Simulation summary

crystal; symmetry; system; method; isotropic ¹¹B hyperfine coupling a [MHz]; axial ¹¹B hyperfine coupling b (A∥ = a + 2b) [MHz]; quadrupole coupling eQVzz/h of ¹¹B [MHz]; net spin on the atom (in its Voronoi cell) [electrons]
BN; F-43m; vanadium (V, which isn't a vacancy) on B's site, charge 0, spin 1, about Td symmetry, nucleus: B with 4 N at 1.55 to 1.57 Å, 4.44 Å from the atom with the most spin, mean of 12 alike; DD-PBE0 on HSE06 geometries; 0.13; 0.27; -0.10; 0.000